Computed values

| Compound | Symmetry | Case | Theory | Remark | Lowest optical-branch frequency at the BZ center (negative for an imaginary mode) [1/cm] |
|---|---|---|---|---|---|
| ScAgCd2 | Fm-3m | biaxial ε_∥ = -0.8%, (111) plane | HSE06 | - | 101.1 |
| IrRh2Pt | I-4m2 | - | SevenNet-0 (machine-learned potential) | - | 70.77 |
| Na2Se5 | C2/m | - | r²SCAN | - | -33.11 |
| V2In | I4/mmm | -3% biaxial strain in the (001) plane, other dimensions held | N12 | - | 168.5 |
| CaPd3B | P4mm | - | HSE12s | - | 104.2 |
| Ta3P5 | Cmcm | biaxial ε_∥ = +1.5%, (010) plane | PBEsol | doubtful: this method may have relaxed the cell to another structure than the given one | 42.18 |
| Ni2AuGa | P4/mmm | biaxial ε_∥ = -2.4%, (001) plane | PBEsol | - | 94.95 |
| MgScSe2 | P4/mmm | - | PET-OMat-S (machine-learned potential) | - | 73.05 |